DFT-r2SCAN run on PbTaTi [P4/nmm] finished: net moment = 0.00 μB/atom
band alignment in G0W0 (on r²SCAN's bands) run on B3NaO5(110) slab [Pna21] (remark: about 0.5 eV less on a face of like energy; a learned potential puts a cut that couldn't be used 0.20 J/m² lower) finished: ionisation energy by G0W0 at the most stable face = 9.77 eV, electron affinity by G0W0 = 0.01 eV